formula & space group & theory & result \\
\hline
Y6Pd13Al4 intermetallic & Im-3m & r2SCAN meta-GGA & electrons per atom (filled shells, Y 4d) 1.9; band centre from the Fermi level (filled shells, Y 4d) -2.75 eV; electrons per atom (filled shells, Pd 4d) 9.3; band centre from the Fermi level (filled shells, Pd 4d) -3.57 eV; electrons per atom (filled shells, Al 3p) 2.1; band centre from the Fermi level (filled shells, Al 3p) -3.37 eV \\
Ca4MgGa2 intermetallic & R-3m & r2SCAN meta-GGA & resistivity times mean free path along worst axis 46.7 ×10⁻¹⁶ Ω m² \\